Compound; System; Theory; Remark; Interatomic potential energy U(r) at r = 0.3 Å [eV]; Interatomic potential energy U(r) at r = 0.35 Å [eV]; Interatomic potential energy U(r) at r = 0.4 Å [eV]; Interatomic potential energy U(r) at r = 0.45 Å [eV]; Interatomic potential energy U(r) at r = 0.5 Å [eV]; Interatomic potential energy U(r) at r = 0.6 Å [eV]
neutral Kr atom interacting with a second neutral Kr atom in vacuum; lowest-energy electronic solution found, vs. two non-interacting atoms; scalar-relativistic r2SCAN; this method missed its lab check on noble gases' repulsion below 80 eV; 8300.1; 5620.2; 3899.1; 2796.2; 2081.1; 1147.7